crystal & space group & theory & result \\
\hline
TiFeCo$_4$ & F$\bar{4}$3m, #216 & r2SCAN & local magnetic moment on Ti -0.78 μB; local magnetic moment on Fe 3.12 μB; local magnetic moment on Co 1.77 μB \\
CrNi$_6$Pt$_2$ & C2/m, #12 & r2SCAN & local magnetic moment on Cr 2.65 μB; local magnetic moment on Pt 0.21 μB \\
CuZn$_2$MnSe$_4$ & I$\bar{4}$2m, #121 & r2SCAN & local magnetic moment on Cu -0.22 μB; local magnetic moment on Mn 4.08 μB; local magnetic moment on Se -0.06 μB \\
Li$_2$UPuF$_8$ & I$\bar{4}$, #82 & r2SCAN+U & local magnetic moment on U -2.52 μB; local magnetic moment on Pu 4.46 μB \\
CsCl-type VRu & - & r2SCAN & local magnetic moment on V 0.93 μB; local magnetic moment on Ru -0.22 μB \\
SrCo$_2$F$_6$ & P$\bar{3}$1m, #162 & r2SCAN+U & local magnetic moment on Co 2.65 μB; local magnetic moment on F 0.06 μB \\
K$_2$MgPuCl$_6$ & P2$_1$/c, #14 & r2SCAN+U & local magnetic moment on Pu 5.50 μB \\
Ti$_6$SnBi & Pm$\bar{3}$, #200 & r2SCAN & local magnetic moment on Ti 0.72 μB; local magnetic moment on Sn -0.06 μB; local magnetic moment on Bi -0.04 μB \\